tetragonal Be₁₂Pt (space group I4/mmm, No. 139)
functional: DFT (LDA)
remark: doubtful; without LO-TO splitting
top zone-centre optical mode: 956 cm^-1